Simulation summary

Task: estimate the PBEsol result for rhombohedral La2FeZnO6 (R-3, No. 148) (under 10 GPa).
Answer: near-Fermi-level density of states (DOS, window half-width ≈ 0.2 eV) 0.528 states/eV per atom, near-E_F spin polarization -100 % and largest atomic spin magnetic moment 1.607 μB